DFT results

Calculations on Ni on Si's site near the interface of pseudomorphic Si0.75Ge0.25 on Si(001) (2.1 Å into the Si0.75Ge0.25 from interface 1, at a site bonded to 4 Si) with hybrid DFT (HSE06) (remark: one site in one model; shallow levels aren't counted) yield a stable charge with the Fermi level at the VBM of Si0.75Ge0.25 of 0.00 e and a stable charge with the Fermi level at the CBM of Si0.75Ge0.25 of -2 e.
With TASK, we obtain for a silicon vacancy near the interface of HfO2/SiO2 on Si0.75Ge0.25(001) coherently strained to Si (depth 7.3 Å into Si0.75Ge0.25 from interface 1 (top Si0.75Ge0.25(001)/SiO2 interface), bonded to 2 Ge and 2 Si) (remark: one site in one model; shallow levels aren't counted) a stable charge with the Fermi level at the VBM of Si0.75Ge0.25 of 0.00 e and a stable charge with the Fermi level at the CBM of Si0.75Ge0.25 of -2 e.
With hybrid DFT (HSE06), we obtain for a Si dangling bond (backed by two Si and one Ge, a model of the Pb1 centre) with added S near the interface of SiO2 on fully strained Si0.75Ge0.25(001) (a_∥ = a_Si) (1.0 Å from interface 1 on the Si0.75Ge0.25 side) (remark: one site in one model; shallow levels aren't counted; a lower structure may be missing; the passivant also bonds to other atoms; its rebonding leaves an atom further out short of a bond; its depth differs with its charge) a stable charge with the Fermi level at the VBM of Si0.75Ge0.25 of 1 e and a stable charge with the Fermi level at the CBM of Si0.75Ge0.25 of -1 e.